First-principles data

## neodymium copper oxide in I4/mmm, tetragonal, uniaxial ε_[001] = +1.5%, ε⊥ = 0
LDA results
average nearest-neighbor distance: 2.133 Å
minimum first-shell distance around Cu: 1.928 Å
d_max from Cu to its first coordination shell: 1.928 Å

## monoclinic lithium zirconium oxide in C2/c, monoclinic, +1% (001) biaxial strain, out-of-plane dimension fixed
GGA-PBE results
average nearest-neighbor distance: 2.092 Å
minimum first-shell distance around Li: 2.062 Å
d_max from Li to its first coordination shell: 2.469 Å

## GeS2Se2Ti, nanosheet, in the unit cell of SnGeS2Se2
GGA-PBE results
average nearest-neighbor distance: 2.509 Å
geometric thickness (center to center of the outermost atoms): 3.066 Å
mean bond length between the Ti site and its 6 nearest neighbours: 2.552 Å

## TNSe, nanosheet, ε_biax = +4.5% in plane
GGA-PBE results
average nearest-neighbor distance: 2.495 Å
geometric thickness (center to center of the outermost atoms): 4.030 Å
minimum first-shell distance around Ta: 2.579 Å
d_max from Ta to its first coordination shell: 2.893 Å

## Al2BN3, sheet, -2% biaxial strain in its plane
GGA-PBEsol results
average nearest-neighbor distance: 1.547 Å
geometric thickness (center to center of the outermost atoms): 0.000 Å
minimum first-shell distance around B: 1.440 Å
d_max from B to its first coordination shell: 1.440 Å

## CdFeIn8 in C222, orthorhombic, [010], [100] shear strain component = +1.8%
GGA-PBEsol results
average nearest-neighbor distance: 2.700 Å
minimum first-shell distance around In: 2.650 Å
d_max from In to its first coordination shell: 3.476 Å

## Bi2GaO6Sc in R-3, rhombohedral, in the unit cell of ScBi2AlO6
GGA-PBEsol results
average nearest-neighbor distance: 2.054 Å
mean bond length between the Ga site and its 6 nearest neighbours: 1.962 Å

## ZnHgSSe in R3m, +1% biaxial strain in the (0001) plane, other dimensions held
GGA-PBEsol results
average nearest-neighbor distance: 2.418 Å
minimum first-shell distance around Hg: 2.551 Å
d_max from Hg to its first coordination shell: 2.648 Å

## Al5In2P7 in I-4m2, tetragonal, in the unit cell of In2Al5As7
GGA-PBEsol results
average nearest-neighbor distance: 2.489 Å
mean bond length between the P site and its 4 nearest neighbours: 2.510 Å

## C5Ti8 in R-3m, rhombohedral, uniaxial ε_[0001] = +1.5%, ε⊥ = 0
GGA-PBE results
average nearest-neighbor distance: 2.121 Å
minimum first-shell distance around Ti: 2.111 Å
d_max from Ti to its first coordination shell: 2.175 Å

## GeSi in Cm, monoclinic, uniaxial ε_[100] = +3%, ε⊥ = 0
GGA-PBEsol results
average nearest-neighbor distance: 2.414 Å
minimum first-shell distance around Ge: 2.414 Å
d_max from Ge to its first coordination shell: 2.513 Å

## PbFI, sheet, -0.75% biaxial strain in its plane
GGA-PBE results
average nearest-neighbor distance: 2.848 Å
geometric thickness (center to center of the outermost atoms): 6.326 Å
minimum first-shell distance around I: 3.393 Å
d_max from I to its first coordination shell: 3.792 Å

## Al4AsP2Sb in Cm, monoclinic, uniaxial ε_[010] = +3%, ε⊥ = 0
GGA-PBE results
average nearest-neighbor distance: 2.450 Å
minimum first-shell distance around Sb: 2.630 Å
d_max from Sb to its first coordination shell: 2.673 Å

## HfI2P2Zr, nanosheet
LDA results
average nearest-neighbor distance: 2.701 Å
geometric thickness (center to center of the outermost atoms): 7.590 Å
lattice constant a: 4.005 Å
mean bond length between the P site and its 4 nearest neighbours: 2.557 Å

## Ru3Rh2Al5 in P4/mmm, +2% biaxial strain in the (100) plane, other dimensions held
GGA-PBEsol results
average nearest-neighbor distance: 2.599 Å
minimum first-shell distance around Rh: 2.631 Å
d_max from Rh to its first coordination shell: 2.631 Å

## MnPd in Pm-3m, cubic, in the unit cell of MnHg
GGA-PBE results
average nearest-neighbor distance: 2.866 Å
mean bond length between the Pd site and its 8 nearest neighbours: 2.866 Å